Within r2SCAN, the (101̄) surface of double perovskite TaInSr₂O₆ is found to have a surface energy of 1.35 J/m².

Within r2SCAN, GaNi₂Gd in Pmma, No. 51 is found to have a bulk modulus of 103 GPa.

Al₄Mn₁₃Bi₂Ge₂O₂₈ in C2/m, No. 12 was studied in r2SCAN+U, where its formation energy equals -2.19 eV per atom.

The (101̄0) surface of MoZrP in P6̄2m, No. 189 was studied in r2SCAN, where its surface energy equals 2.33 J/m².

Ba2ZnO3 in C2/c was studied in the study of doping limits (r2SCAN, against HSE06's band edges), where its p-type doping limit above the valence-band top equals 0.47 eV.

Within r2SCAN+rVV10, SnGa₂ZnAs₄ in I4̄2m, No. 121 is found to have a shear modulus of 41 GPa and a Young's modulus of 103 GPa.

Within HSE06, V₂Tl₄O₇ in P3̄m1, No. 164 is found to have a formation energy of -1.73 eV per atom.

AlCr₂TiC₂ in P6₃/mmc, No. 194 was studied in r2SCAN, where its density equals 5.04 g/cm³, its energy above competing phases equals -12 meV/atom, its cohesive energy equals 5.51 eV/atom and its states at Fermi level equals 0.37 per eV per atom. Experiment gives it a density of 5.04 g/cm³ (ceramic).

Within r2SCAN, Sr3In2O6 in I4/mmm (remark: or more) is found to have a hole mass in the heaviest direction of 50 mₑ.

The (113) surface of K₂P₃ in Fddd, No. 70 was studied in r2SCAN, where its surface energy equals 0.27 J/m².

Within r2SCAN, the (100) surface of AlInO₃ in C2/m, No. 12 (against: SiC) is found to have a semilocal ionisation energy of 6.80 eV and a semilocal electron affinity of 3.53 eV.

The (112̄0) surface of InAg₄Mg₃ in R3̄m, No. 166 was studied in r2SCAN, where its surface energy equals 0.86 J/m².